Calculations on ScTaPb3Ge (C2) with PET-OMAD-S (machine-learned potential) (remark: doubtful: the cell and its end members may not have kept one structure) yield a mixing enthalpy with respect to F222 ScTaGe4 and F222 ScTaPb4 of 78.59 meV per atom.

Calculations on C40 tantalum disilicide (P6222) with DFT (PBE) (remark: doubtful: it includes the strain energy of another functional's geometry) yield a formation enthalpy of -0.5 eV per atom. As measured, TaSi2 (P6222) has a formation enthalpy of -28.466 kcal/mol (298 K).